Calculated properties

r2SCAN+rVV10 gives a T-phase (P42/nmc) HfO₂ (101) film with 6 layers of metal ions and vacuum on both sides (indexed on a 3.6 × 3.6 × 5.2 Å cell, bare, doped with 1 Al for Hf and 1 F for O per 45 Å² cell, dopants in the second cation layer) (remark: not checked against measurements; the doped film is only metastable) a ⟨ECoN⟩ of Al of 5.7, an average nearest-neighbor bond length of Al of 1.919 Å, an average Bader charge of Al of 2.53 e, a mean number of cations bound to F of 2, an average nearest-neighbor bond length of F of 2.140 Å and an average Bader charge of F of -0.87 e.